According to r²SCAN, InAg2La3 (P-3m1, No. 164) has an elastic constant (C11) of 76.3 GPa, an elastic constant (C12) of 43.4 GPa, an elastic constant (C13) of 34.4 GPa, an elastic constant (C33) of 85.3 GPa, an elastic constant (C44) of 13.6 GPa and an elastic constant (C14) of -7.2 GPa.
According to r²SCAN+rVV10 shifted to the HSE06 gap, AlYSr2Te5 (Cmc21, No. 36) has a calculated onset above band gap of 0.33 eV, an onset of direct absorption at 10 per μm of 3.22 eV, a direct absorption at 589 nm of 1.1 per μm and an efficiency of an ideal solar cell 0.5 μm thick by direct absorption of 16.9 %.
At the r²SCAN level, Ag2PtMg (P4/mmm, No. 123) shows a states at Fermi level with spin-orbit coupling of 0.24 per eV per atom.
According to r²SCAN, ordered Ba0.5Sr0.5AuP (P-3m1, No. 164) has a field gradient Vzz (Ba) of -5.53 ×10²¹ V/m², a field gradient's asymmetry (Ba) of 0.00, a quadrupole coupling size (Ba) of 31.6 MHz, a highest NQR line (Ba) of 15.8 MHz, a field gradient Vzz (Sr) of -1.07 ×10²¹ V/m² and a field gradient's asymmetry (Sr) of 0.00.
According to r²SCAN+rVV10, Tl3ErI6 (C2) has a hole mass (along b) of 0.48 m_e, a hole mass (normal to the bc plane) of 0.58 m_e and a hole mass (along c) of 1.4 m_e.
According to HSE, Zn2NF (Pna21, No. 33) has a calculated band gap of 3.2 eV. Measurements on Zn2NF (phase not stated) find a band gap of 2.8 eV.
According to r²SCAN, RhPtAgSn (F-43m) has a states at the Fermi level per eV per atom of its element (Rh 4d) of 1.21, a states at the Fermi level per eV per atom of its element (Pt 5d) of 0.48, a states at the Fermi level per eV per atom of its element (Ag 4d) of 0.058, a states at the Fermi level per eV per atom of its element (Sn 5s) of 0.049 and a states at the Fermi level per eV per atom of its element (Sn 5p) of 0.44.
According to r²SCAN, CeCaK2O4 (P2/m, No. 10) has a volume of 17 Å³ per atom.
At the r²SCAN level, Ni2Co4La3 (C2/m, No. 12) shows a largest spin moment within a sphere of 1.74 μB.
At the r²SCAN+rVV10 level, Ga2BiAs (R3m) shows a plasma frequency of 1.06 eV, a rms Fermi velocity of 4.34 ×10⁵ m/s, a resistivity times mean free path of 205 ×10⁻¹⁶ Ω m², a lowest plasma frequency of 0.45 eV, a highest plasma frequency of 1.26 eV and a resistivity times mean free path along best axis of 149 ×10⁻¹⁶ Ω m².
According to r²SCAN+U, CoSn2V3(PO4)6 (P1) has a calculated band gap of 0.9 eV.
According to r²SCAN+U, ScUO4 (P21/c) has a sizes of spin moments (with spin-orbit coupling, U) of 0.82 μB.
At the r²SCAN level, Al11Sr3 (Immm, No. 71) shows an absorption of a small sphere in water (400 to 700 nm) of 11 μm²/μm³ and an absorption of a small sphere in water (700 to 1350 nm) of 4.5 μm²/μm³.
According to r²SCAN + spin-orbit coupling, GaPSe4 (P222, No. 16) has a valence spin splitting of 0.00 meV, a valence spin splitting coefficient α of 0.06 eV Å, a conduction spin splitting of 0.00 meV and a conduction spin splitting coefficient α of 0.06 eV Å.
According to r²SCAN + spin-orbit coupling, In2ZnPbO6 (R3, No. 146) has a valence spin splitting of 0.00 meV and a conduction spin splitting of 0.00 meV.
According to r²SCAN, Au2RhMg (I4/mmm, No. 139) has a colour CIELAB (L*) of 79, a colour CIELAB (a*) of 3, a colour CIELAB (b*) of 3 and a colour CIELAB (C*) of 4.